First-principles data

MN12-SX predicts that RbClF2 (#166) has a computed E_g of 5.62 eV. HSE12+SOC predicts that BaSrCuZn (#160) has a computed E_g of 0.00 eV. HSE06 gives ordered ZnSe0.5Te0.5 (#160) a computed E_g of 1.47 eV. In experiments on ZnSe0.5Te0.5 (alloy, F-43m), the band gap is 2.12 eV. HSE06 gives Ga3NP2 (Imm2) (on the lattice of Al3NP2) a computed E_g of 1.29 eV. PBEsol predicts that InSn (#123) (+1% axial strain in the [100] direction) has a computed E_g of 0.00 eV. When unstrained InSn (phase not stated) is measured, the band gap is 0 eV (a metal, no gap). HSE06 predicts that NbMnAl2 (Imm2) has a computed E_g of 0.51 eV. evGW0@r2SCAN gives CdMgZnTe3 (#9) a computed E_g of 2.65 eV. SCAN0 predicts that tetragonal strontium acetylide (#139) has a computed E_g of 3.92 eV. BEEF-vdW predicts that Ni3Ge (#194) has a computed E_g of 0.00 eV. GFN1-xTB (tight binding) predicts that wurtzite carborundum (-0.8% axial strain in the [1-100] direction) has a computed E_g of 2.63 eV. When unstrained SiC (2H, P63mc) is measured, the band gap is 3.2 eV. r²SCAN gives burnt lime (at a pressure of 4 GPa) a computed E_g of 4.19 eV. Measurements on CaO (Fm-3m) at ambient pressure find a band gap of 6.9 eV (direct, from optical data). r²SCAN predicts that ZnRhF6 (#148) has a computed E_g of 0.35 eV.